Crystal & Space group & Theory & Elastic shear modulus [GPa] & Elastic modulus (E) [GPa] \\
\hline
ZnAl2GeN4 & Pmn21 & r2SCAN & 117 & 294 \\
W$_3$VSe$_5$S$_3$ & R3m & r2SCAN+rVV10 & 37 & 90 \\
Ga$_7$Fe$_{16}$Sc$_6$ & Fm$\bar{3}$m & r2SCAN & 49 & 130 \\
SnPd$_3$O$_8$ & P2/m & r2SCAN & 59 & 152 \\